formula & space group & functional & result & measured \\
\hline
AmP7 & P21/c & r²SCAN & maximum integrated spin magnetization within an atomic sphere 6.37 Bohr magnetons; energy of the lowest competing magnetic order relative to the lowest altermagnetic order -4.6 meV per magnetic atom & - \\
Ba$_{2}$La$_{2}$CoW$_{2}$O$_{12}$ & R$\bar{3}$m, #166 & r²SCAN+U & electric field gradient (EFG) V$_{zz}$ at barium nuclei 2.05 ×10²¹ V/m²; barium electric field gradient (EFG) asymmetry parameter 0.00; abs(C$_{Q}$) for Ba 11.7 MHz; maximum barium nuclear quadrupole resonance (NQR) frequency 5.86 MHz; electric field gradient (EFG) V$_{zz}$ at lanthanum nuclei -10.2 ×10²¹ V/m²; lanthanum electric field gradient (EFG) asymmetry parameter 0.00 & - \\
La$_{6}$In$_{2}$Ga & P$\bar{6}$2m, #189 & r²SCAN & lanthanum 5d density of states at the Fermi energy per eV per lanthanum atom 0.80; lanthanum 4f density of states at the Fermi energy per eV per lanthanum atom 0.078; indium 5s density of states at the Fermi energy per eV per indium atom 0.031; indium 5p density of states at the Fermi energy per eV per indium atom 0.40; gallium 4s density of states at the Fermi energy per eV per gallium atom 0.038; gallium 4p density of states at the Fermi energy per eV per gallium atom 0.34 & - \\
NaIBr & C2/m, #12 & r²SCAN+rVV10 & m$_{e}$* 0.92 mₑ & - \\
EuYbHg$_{2}$Bi$_{4}$ & I4mm, #107 & r²SCAN+rVV10 & europium 5d density of states at the Fermi energy per eV per europium atom 0.26; europium 4f density of states at the Fermi energy per eV per europium atom 0.39; ytterbium 5d density of states at the Fermi energy per eV per ytterbium atom 0.26; ytterbium 4f density of states at the Fermi energy per eV per ytterbium atom 0.52; mercury 5d density of states at the Fermi energy per eV per mercury atom 0.015; bismuth 6s density of states at the Fermi energy per eV per bismuth atom 0.025 & - \\
Cu2SiSe3 & Cmc21 & r²SCAN & modulus of elasticity in shear 31.7 GPa; Young's modulus of elasticity 82.8 GPa; Poisson's ratio 0.31; density ρ 5.24 g/cm³; bulk modulus (K) 71.6 GPa; universal elastic anisotropy (A$_{U}$) 0.27 & Cu2SiSe3 (β, monoclinic, Cc): density = 5.15 g/cm³ \\
Sc2O2(SeO3) & P21/c & HSE06 & theoretical energy gap 5.82 eV & - \\
CsBaCrO$_{4}$ & P2$_{1}$/m, #11 & r²SCAN+U & onset of opposite-spin states below the top of the valence band 2.46 eV; CBM offset between the two spin channels 0.78 eV & - \\
Nb$_{12}$IrIn$_{3}$ & Pmmm, #47 & r²SCAN & real part of the dielectric constant at a wavelength of 633 nm -6.2; imaginary permittivity ε″ at 633 nm 32 & - \\
C$_{18}$H$_{6}$Mn$_{3}$O$_{12}$ & P2$_{1}$/c, #14 & r²SCAN+rVV10 & energy above the convex hull 182 meV atom⁻¹; E$_{coh}$ 5.81 eV/atom; density ρ 2.50 g/cm³ & - \\
KMnN$_{2}$ & Cmce, #64 & r²SCAN & minimum Mn–N interatomic distance 1.72 Å; minimum K–N interatomic distance 2.83 Å & - \\
Ca2LaInN & P4/mmm & r²SCAN+rVV10 & local magnetic moment on La 0.03 Bohr magnetons; local magnetic moment on In 0.17 Bohr magnetons & - \\